compound, symmetry, theory, result
sodium platinum germanide Na2PtGe, Cmcm, r²SCAN, formation energy per atom -0.3 eV per atom
CdPdF4, P21/c, r²SCAN, volume 13 Å3/atom